| Formula | Symmetry | Case | Theory | Remark | Result |
|---|---|---|---|---|---|
| TiPt4Al3 | P4/mmm | - | DFT (PBEsol) | - | energy of formation -1.0 eV/atom |
| KMnF3 | I4/mcm | +3% uniaxial strain along [001], other dimensions held | DFT (PBEsol) | not the ground state | net moment 1.0 μB/atom |
| LaNd₂SnO (lanthanum neodymium tin oxide) | P4/mmm, no. 123 | ε_biax = -1% in the (001) plane | HISS | - | calculated band gap 0.0 eV |
| Hf₂Co₂Pt intermetallic | P4/mbm, no. 127 | - | AM05 | - | energy of formation -0.6 eV/atom |
| TiInF₆ (titanium indium fluoride) | R3̄m, no. 166 | - | DFT (PBEsol) | doubtful: the cell is unstable against strain in DFT | elastic constant C11 29.86 GPa; elastic constant C12 138.4 GPa; elastic constant C13 50.17 GPa; elastic constant C33 110.9 GPa; elastic constant C44 -9.33 GPa |
| Ba₂PbTe₃ (barium lead telluride) | P3̄m1, no. 164 | ε_biax = +2% in the (0001) plane | r2SCAN meta-GGA | - | volume 42 Å³/atom |
| Hf₃TiRh₄As₄ (hafnium titanium rhodium arsenide) | Pm, no. 6 | - | optB88-vdW | doubtful: the average over energy may be far from the value at the Fermi level itself, and can even change the other way | density of states within about 0.4 eV of the Fermi level 0.327 states/eV per atom |
| Fe₅Ga₂Si (iron gallium silicide) | I4/mmm, no. 139 | - | SevenNet-0 (machine-learned potential) | - | shear modulus (Hill average) 51.64 GPa; Young's modulus (Hill average) 140.2 GPa; elastic constant C11 264.5 GPa; elastic constant C12 100.5 GPa; elastic constant C13 148.7 GPa; elastic constant C33 170.2 GPa |
| Cu₄Ag₃In₃Sn₂ intermetallic | R3m, no. 160 | - | DFT (PBEsol) | - | energy of formation 0.1 eV/atom |
| HfTiVTe₆ (hafnium titanium vanadium telluride) | P3m1, no. 156 | +1.6% (0001) biaxial strain, out-of-plane dimension fixed | rev-vdW-DF2 | - | net moment 0.1 μB/atom |
| Sb₁₀Te₃ | R3̄m, no. 166 | - | rev-vdW-DF2 | - | density of states within about 0.4 eV of the Fermi level 0.203 states/eV per atom |
| ZnTlN₃O₆ | R3, no. 146 | keeping the CdTlN₃O₆ lattice | vdW-DF-cx | doubtful | hole mass (harmonic mean over directions) 1.685 m_e |
| VNbMoRu₃ intermetallic | P4mm, no. 99 | - | MACE-MPA-0 (machine-learned potential) | - | volume 15 Å³/atom |
| CrCoAl intermetallic | I4mm, no. 107 | - | MACE-MPA-0 (machine-learned potential) | doubtful: it relaxed to a cell whose proportions differ from the given one's by over 8% | elastic constant C44 136.7 GPa; Poisson's ratio (Hill average) 0.273; longitudinal speed of sound in a polycrystal 6.000 km/s; transverse speed of sound in a polycrystal 3.355 km/s; elastic Debye temperature 488.8 K |
| RuCuAl₄ intermetallic | P4/mmm, no. 123 | +2.25% (001) biaxial strain, out-of-plane dimension fixed | DFT (PBEsol) | - | density of states within about 0.2 eV of the Fermi level 0.462 states/eV per atom; energy relative to the unstrained cell 11.79 meV/atom; mean in-plane stress, positive in tension 5.033 GPa |
| antimony(V) chloride (SbCl₅) | P2₁/c, no. 14 | under an applied pressure of 4 GPa | r2SCAN+D3(BJ) | - | lattice constant a 9.072 Å; lattice constant b 11.06 Å; lattice constant c 11.53 Å; density 3.621 g/cm³; mean distance to the nearest neighbour 2.349 Å; shortest distance from Cl to its first shell of neighbours 2.300 Å |